crystal; space group; case; method; result
tetragonal Ca4AsSbO; I4mm; -; DFT-PBEsol; "lattice constant a 4.556 Å; lattice constant c 15.97 Å; density 3.738 g/cm³; mean distance to the nearest neighbour 2.600 Å; shortest distance between two atoms 2.286 Å"
monoclinic Cu2Cd3Sn3O8; C2; Al replacing Sn (AlSn) (site 2 of 2), 1 in every 6 substituted; DFT-r2SCAN; "lattice constant a 7.817 Å; lattice constant b 8.289 Å; lattice constant c 7.285 Å; mean distance from the doped site to its 4 nearest neighbours 1.798 Å; change in volume per atom 0.584 %"
rhombohedral Ti4AlN5; R-3m; O replacing N (ON) (site 1 of 3), dopant: O, 6.67%; DFT-PBE; "lattice constant a 2.982 Å; lattice constant c 36.74 Å; mean distance from the doped site to its 6 nearest neighbours 2.214 Å; change in volume per atom 0.346 %"
epsilon-triiron nitride; -; O replacing N (ON), 1 in every 6 substituted; DFT-PBE; "lattice constant a 4.677 Å; lattice constant c 4.319 Å; mean distance from the doped site to its 6 nearest neighbours 1.983 Å; change in volume per atom 1.119 %"
hexagonal magnesium sulfide; P6_3mc; P replacing S (PS) (site 4 of 4), 1 in every 24 substituted; DFT-PBEsol; "lattice constant a 3.998 Å; lattice constant c 26.22 Å; mean distance from the doped site to its 4 nearest neighbours 2.524 Å; change in volume per atom 0.524 %"
tetragonal In3As2Sb; I-4m2; Te replacing Sb (TeSb), 1 in every 5 substituted; DFT-PBE; "lattice constant a 4.486 Å; lattice constant c 19.18 Å; mean distance from the doped site to its 4 nearest neighbours 2.943 Å; change in volume per atom 0.843 %"
monoclinic YLuTa2O8; P2; Hf replacing Ta (HfTa) (site 2 of 2), 1 in every 4 substituted; DFT-r2SCAN; "lattice constant a 5.128 Å; lattice constant b 5.404 Å; lattice constant c 5.281 Å; mean distance from the doped site to its 6 nearest neighbours 2.096 Å; change in volume per atom 0.015 %"
rhombohedral ordered Hf0.6Zr0.4N; R-3m; -; DFT-PBE; "lattice constant a 3.224 Å; lattice constant c 39.49 Å"